1. La3Co4In2Sn2 (space group Immm): DFT (PBE) lattice parameter a 4.780 Å, length of lattice vector b 7.001 Å, lattice constant c 14.82 Å